When Pd on the Zr site in ferroelectric orthorhombic ZrO₂ is calculated with r2SCAN, the d_NN(Pd–O) at q = +1 is 1.98 Å, the Pd displacement from the ideal lattice site, charge state +1 is 0.36 Å, the d_NN(Pd–O) at q = -3 is 2.11 Å, the Pd displacement from the ideal lattice site, charge state -3 is 0.46 Å, the d_NN(Pd–O) at q = -4 is 2.06 Å and the Pd displacement from the ideal lattice site, charge state -4 is 1.18 Å.
When Pd on the Y site in C-type Y₂O₃ (Wyckoff 8a site, 6-fold coordinated by O, mean neighbour distance 2.28 Å) is calculated with r2SCAN, the d_NN(Pd–O) at q = -3 is 2.08 Å and the Pd displacement from the ideal lattice site, charge state -3 is 1.28 Å.